DFT results

Formula, Symmetry, System, Functional, Remark, Result
ZnO, P63mc, "Cu on Zn's site at the threading screw (c-type) dislocation, Burgers vector [0001], line along [0001], lowest core structure found, one defect per 10.4 Å of line", r2SCAN, this method missed its lab check in Si, "segregation energy to the dislocation with EF at VBM + 0.1 eV, sign chosen so that positive means attraction 1.78 eV; segregation energy to the dislocation with EF at VBM + 1.17 eV, sign chosen so that positive means attraction 1.33 eV"
SiC, F-43m, "N on Si's site at the C core of the 30° Shockley partial, Burgers vector 1/6⟨112⟩, line along ⟨110⟩, glide plane (111), core structure: glide set, with its core atoms paired along the line, one defect per 12.3 Å of line", HSE06 on r2SCAN geometries, the same calculation in r2SCAN missed its lab check in Si, "defect–dislocation binding energy at midgap EF, q = 0 at the core and q = +1 in the bulk, positive for attraction 1.10 eV; binding energy to the dislocation in charge state +1 (positive = attractive) 0.83 eV; binding energy to the dislocation in charge state 0 (positive = attractive) 1.84 eV"
GaAs, F-43m, "Ge on Ga's site at the As core of the perfect 60° dislocation, Burgers vector 1/2⟨110⟩, line along ⟨110⟩, glide plane (111), core structure: glide set, with a 5/7 ring and a single period, one defect per 16.0 Å of line", r2SCAN, "this method missed its lab check in Si; includes the potential of a charged line, which depends on the cell", "segregation energy to the dislocation with EF at VBM + 0.16 eV, sign chosen so that positive means attraction 0.43 eV; segregation energy to the dislocation with EF at VBM + 0.72 eV, sign chosen so that positive means attraction 0.43 eV"
Pt, Fm3̄m, "In solute substituting for Pt at the edge dislocation with Burgers vector 1/2⟨110⟩, Burgers vector 1/2⟨110⟩, line along ⟨112⟩, glide plane (111), one defect per 9.6 Å of line", r2SCAN on PBEsol geometries, this method missed its lab check in other metals, "defect–dislocation binding energy, positive for attraction 0.46 eV"
AlSb, F4̄3m, "Cu_i at the Sb-terminated core of the 30° Shockley partial, Burgers vector 1/6⟨112⟩, line along ⟨110⟩, glide plane (111), core structure: glide set, with its core atoms paired along the line, one defect per 17.5 Å of line", HSE06 on r2SCAN geometries, "the same calculation in r2SCAN missed its lab check in Si; the clean core has a lower form, which was corrected for; includes the potential of a charged line, which depends on the cell", "defect–dislocation binding energy at midgap EF, q = -1 at the core and q = +1 in the bulk, positive for attraction 1.19 eV; binding energy to the dislocation in charge state +1 (positive = attractive) 0.01 eV; binding energy to the dislocation in charge state -1 (positive = attractive) 1.89 eV"
InP, F4̄3m, "H_i at the In-terminated core of the 30° Shockley partial, Burgers vector 1/6⟨112⟩, line along ⟨110⟩, glide plane (111), core structure: glide set, with its core atoms paired along the line, one defect per 16.7 Å of line", r2SCAN, "this method missed its lab check in Si; includes the potential of a charged line, which depends on the cell", "segregation energy to the dislocation with EF at VBM + 0.56 eV, sign chosen so that positive means attraction 1.27 eV; segregation energy to the dislocation with EF at VBM + 1.01 eV, sign chosen so that positive means attraction 1.27 eV"
Si, Fd-3m, "interstitial Hf at the Lomer edge dislocation, Burgers vector 1/2⟨110⟩, line along ⟨110⟩, glide plane (001), core structure: 5/7 ring, one defect per 15.4 Å of line", r2SCAN, "this method missed its lab check; may be much too strong, as the cell's other dislocations add to the shear; the crystal between the cell's cores is strongly sheared", "segregation energy to the dislocation with EF at VBM + 0.21 eV, sign chosen so that positive means attraction 1.47 eV; segregation energy to the dislocation with EF at VBM + 0.54 eV, sign chosen so that positive means attraction 1.80 eV"
GaSb, F-43m, "O on Sb's site at the Ga core of the 30° Shockley partial, Burgers vector 1/6⟨112⟩, line along ⟨110⟩, glide plane (111), core structure: glide set, with its core atoms paired along the line, one defect per 17.3 Å of line", HSE06 on r2SCAN geometries, "the same calculation in r2SCAN missed its lab check in Si; includes the potential of a charged line, which depends on the cell; an electronic state is unsure", "defect–dislocation binding energy at midgap EF, q = +1 at the core and q = -1 in the bulk, positive for attraction 1.08 eV; binding energy to the dislocation in charge state +1 (positive = attractive) 1.09 eV; binding energy to the dislocation in charge state -1 (positive = attractive) 0.69 eV"
Ge, Fd-3m, "interstitial Na at the perfect screw dislocation, Burgers vector 1/2⟨110⟩, line along ⟨110⟩, core structure: glide set, reconstructed with a double period, one defect per 16.1 Å of line", r2SCAN, "this method missed its lab check in Si; the clean core has a lower form, which was corrected for", "segregation energy to the dislocation with EF at VBM + 0.05 eV, sign chosen so that positive means attraction 1.10 eV; segregation energy to the dislocation with EF at VBM + 0.15 eV, sign chosen so that positive means attraction 1.10 eV"
GaN, P63mc, "Se on N's site at the threading edge (a-type) dislocation, Burgers vector 1/3⟨11-20⟩, line along [0001], glide plane (1-100), core structure: 5/7 ring, one defect per 10.4 Å of line", HSE06 on r2SCAN geometries, the same calculation in r2SCAN missed its lab check in Si, "segregation energy to the dislocation with EF at VBM + 1.6 eV, sign chosen so that positive means attraction 2.28 eV; segregation energy to the dislocation with EF at VBM + 2.8 eV, sign chosen so that positive means attraction 2.28 eV"
AlN, P6₃mc, "Al-site Co at a c-type TSD, Burgers vector [0001], line along [0001], lowest core structure found, one defect per 10.0 Å of line", HSE06 on r2SCAN geometries, the same calculation in r2SCAN missed its lab check in Si, binding energy to the dislocation in charge state -1 (positive = attractive) 1.48 eV; binding energy to the dislocation in charge state 0 (positive = attractive) 2.05 eV; binding energy to the dislocation in charge state -2 (positive = attractive) 3.36 eV
AlAs, F4̄3m, "Cu_i at the Al-terminated core of the 30° Shockley partial, Burgers vector 1/6⟨112⟩, line along ⟨110⟩, glide plane (111), core structure: glide set, with its core atoms paired along the line, one defect per 16.1 Å of line", HSE06 on r2SCAN geometries, "the same calculation in r2SCAN missed its lab check in Si; includes the potential of a charged line, which depends on the cell", binding energy to the dislocation in charge state +1 (positive = attractive) 0.44 eV